Calculated properties

Crystal, Case, Theory, Remark, Result
amorphous Ga₂O₃, "Ga atom (bonded to 4 O at 1.80 to 1.89 Å) (the higher in coupling of 2 such), defect-free, quenched sample 3", r2SCAN meta-GGA, such values missed their lab check; a learned potential made the glass, ⁷¹Ga quadrupolar coupling constant C_Q 23.8 MHz; asymmetry parameter η of the electric field gradient tensor 0.59
amorphous InGaZnO₄, "Ga atom (bonded to 4 O; 2.11 Å from the defect) at an O vacancy holding one H (charge -1; as H on metal; the missing O was bonded to 1 In, 2 Ga and 1 Zn; nearest metals Ga at 1.8 Å, Ga at 2.1 Å, In at 2.3 Å, Zn at 2.4 Å and In at 3.7 Å)", LAK on r2SCAN geometries, "such values missed their lab check; a learned potential made the glass; metals trap two of the electrons, and in HSE06 such forms are almost never as stable as charge +1", ⁷¹Ga quadrupolar coupling constant C_Q 36.5 MHz
"amorphous mixed oxide of indium, gallium and zinc in the atomic proportions 3:1:2", "Ga atom (bonded to 5 O; to 4 O without the defect; 3.86 Å from the defect) at interstitial H (charge -1; as H on metal; nearest metals Zn at 1.7 Å, Zn at 1.7 Å, In at 3.0 Å, In at 3.2 Å and Ga at 3.3 Å)", r2SCAN meta-GGA, such values missed their lab check; a learned potential made the glass; the structure isn't a minimum in HSE06; usually not the lowest form at this charge; includes a lasting rearrangement of the glass, ⁷¹Ga quadrupolar coupling constant C_Q -36.3 MHz; asymmetry parameter η of the electric field gradient tensor 0.19